Crystal & Space group & Case & Method & Remark & Result \\
\hline
Heusler AlFe$_2$Mn & - & $\mathrm{Co_{Mn}}$, 1-in-8 replacement & DFT-PBEsol & not the ground state & density of states within about 0.4 eV of the Fermi level 1.004 states/eV per atom; spin polarisation near the Fermi level 58.90 %; net spin moment of the cell 14.04 μB; largest spin moment on one atom 2.181 μB \\
tetragonal Co$_2$P$_2$Zr(100) slab & I4/mmm, no. 139 & 5.5 Å slab & MACE-MPA-0 (machine-learned potential) & - & surface energy 1.64 J/m2 \\
rhombohedral Li$_2$Na$_2$P$_2$Sr(11$\bar{2}$0) slab & R$\bar{3}$m, no. 166 & 8.8 Å slab & DFT-PBEsol & - & surface energy 0.70 J/m2 \\
trigonal HgMg$_2$Te$_4$Zn & P3m1, no. 156 & neutral $\mathrm{v_{Mg}}$ (site 2 of 2), vs. pure elements, 32 atoms/cell & DFT-r2SCAN & - & formation energy 3.75 eV \\
tetragonal FeGa$_3$Sc$_4$(110) slab & P4/mmm, no. 123 & 4.5 Å slab & DFT-HSE06 & - & work function 3.44 eV \\
monoclinic F$_5$SrZn & C2/c, no. 15 & - & rev-vdW-DF2 & doubtful: the average over energy may be far from the value at the Fermi level itself, and can even change the other way & density of states within about 0.4 eV of the Fermi level 0.695 states/eV per atom \\
orthorhombic I$_3$Rb(010) slab & Pnma, no. 62 & 13.1 Å slab & PET-OMat-S (machine-learned potential) & - & surface energy 0.03 J/m2 \\
cubic C$_6$Cs$_2$FeN$_6$Ni & Fm$\bar{3}$m, no. 225 & neutral $\mathrm{N_{C}}$, periodic cell with 32 atoms & PBEsol+DMFT & - & largest lasting moment of a d shell in the paramagnet 1.794 μB; largest instantaneous moment of a d shell 1.871 μB \\
trigonal MoS$_5$TeW$_2$ & P3m1, no. 156 & neutral $\mathrm{v_{Mo}}$, vs. pure elements, 36 atoms/cell & r2SCAN+rVV10 & doubtful: it includes the strain energy of another functional's geometry & formation energy 6.92 eV \\
monoclinic F$_5$VZn & C2/c, no. 15 & $\mathrm{O_{F}}$ (site 1 of 3), 5% O-doped & r2SCAN+D3(BJ)-ATM & - & calculated gap between filled and empty levels 0.798 eV \\
hexagonal Ta$_2$Zr(10$\bar{1}$0) slab & P6$_3$/mmc, no. 194 & 4.8 Å slab & DFT-r2SCAN & - & density of states within about 0.2 eV of the Fermi level 1.193 states/eV per atom \\
monoclinic CoInNiSb(100) slab & P2$_1$, no. 4 & 4.9 Å slab & DFT-r2SCAN & - & mean distance to the nearest neighbour 2.460 Å; distance between the film's outermost nuclei 4.361 Å; shortest distance between two atoms 2.343 Å \\
pyrite-type N$_2$Si & - & $\mathrm{As_{Si}}$, 1-in-8 replacement & DFT-r2SCAN & - & net spin moment of the cell 0.984 μB; largest spin moment on one atom 0.212 μB \\
1T-TiS2 & P-3m1 & Zr substituting for Ti, 1 in 9 & rVV10 & - & density of states within about 0.4 eV of the Fermi level 0.223 states/eV per atom \\
monoclinic FeSeTe & P2/m, no. 10 & neutral $\mathrm{He_{i}}$, vs. pure elements, 24 atoms/cell & DFT-PBEsol & - & formation energy 1.97 eV \\
Zr4NbZn5 & P4/mmm & (110) surface, 9.5 Å film & DFT-HSE06 & - & work function 4.14 eV \\
trigonal Cd$_3$STe$_2$(11$\bar{2}$0) slab & P3m1, no. 156 & 6.6 Å slab & DFT-HSE06 & - & mean distance to the nearest neighbour 2.644 Å; distance between the film's outermost nuclei 5.069 Å; shortest distance between two atoms 2.470 Å \\
tetragonal CaGe$_2$Rh$_2$ & P4/nmm, no. 129 & - & r2SCAN+SOC & doubtful: it includes the strain energy of another functional's geometry & formation energy -0.79 eV/atom \\
AlCo$_2$Ti & - & film, in (100) orientation,, film thickness ~9 Å, plane indexed on the ordered lattice, Ni replacing the outermost Al atoms & DFT-PBEsol & doubtful: the cells may be in different spin or electronic states, so their differences needn't come from the stated change & work function 4.17 eV \\
hexagonal BaCF$_2$MnO$_3$ & P6$_3$/m, no. 176 & - & HSE12 & - & calculated widest gap near the Fermi level 6.221 eV; calculated gap between filled and empty levels 6.221 eV; largest spin moment on one atom 4.373 μB \\
CaV2O5 & P21/m & - & rMS-RPBEl & - & largest spin moment on one atom 0.989 μB \\
tetragonal IrRhY$_2$ & P4/mmm, no. 123 & neutral $\mathrm{v_{Ir}}$, periodic cell with 32 atoms & DFT-PBEsol & - & density of states within about 0.4 eV of the Fermi level 0.477 states/eV per atom \\
monoclinic Al$_2$Sn$_4$Sr$_3$(010) slab & C2/m, no. 12 & 4.5 Å slab & DFT-HSE06 & - & calculated band gap 0.18 eV \\
orthorhombic AgCNTe & Pnnm, no. 58 & - & TASK & - & calculated band gap 2.53 eV \\